First-principles data

| Formula | Symmetry | System | Functional | Work function [eV] |
|---|---|---|---|---|
| HgTi3N2 | P63/mmc | (10-10) surface | DFT (r2SCAN) | 3.74 |
| Fe₃Pd₁₃ | #123 | (114) surface | DFT (r2SCAN) | 4.97 |
| TaGe | #198 | (201) surface | DFT (r2SCAN) | 4.33 |
| Lu₆Ni₂Sn | #71 | (100) surface, non-spin-polarized | DFT (r2SCAN) | 3.01 |
| A15 Nb3Pt | Pm-3n | (100) surface | DFT (r2SCAN) | 4.11 |
| Lu₂FeAl₃ | #166 | (112̄0) surface | DFT (r2SCAN) | 4.04 |
| La₄IrO₇ | #12 | (100) surface | DFT (r2SCAN) | 1.36 |
| Ta₄Fe₃ | #191 | (101̄2) surface | DFT (r2SCAN) | 4.20 |
| TaTc | Pm-3m | (100) surface | DFT (r2SCAN) | 3.12 |
| CoZn₃ | #139 | (001) surface | DFT (r2SCAN) | 4.08 |
| Ti₂AsH | #63 | (150) surface | DFT (r2SCAN) | 3.91 |
| TaFePd₆ | #123 | (113) surface | DFT (r2SCAN) | 4.68 |
| HfZrC | C2/m | (100) surface | DFT (r2SCAN) | 4.50 |
| CaMnC | #129 | (001) surface | r2SCAN+rVV10 | 3.44 |
| LiFeP | #129 | (001) surface | DFT (r2SCAN) | 2.66 |
| Th₃AlC₃ | #123 | (111) surface | DFT (r2SCAN) | 2.82 |